DFT results

crystal; symmetry; system; method; remark; result
tetragonal Mg2ZrHfO6; P4/mmm; -; DFT-PBE; without LO-TO splitting; highest optical phonon frequency at Γ 875 cm^-1
4H-carborundum; P63mc; relaxed from P63mc; DFT (LDA); -; total-energy difference E − E_R3m -0.43 meV atom⁻¹
monoclinic PtNiGeSi; Pm; external pressure of 10 GPa; WC; -; atomic volume 13.5 Å³/atom
rhombohedral BaAl2B2O7; R32; biaxially strained by +3% in the (0001) plane, cell otherwise fixed; DFT-PBEsol; -; "strain energy E_s 18.60 meV atom⁻¹; direction-averaged in-plane stress σ_ip (positive for tension) 6.667 GPa"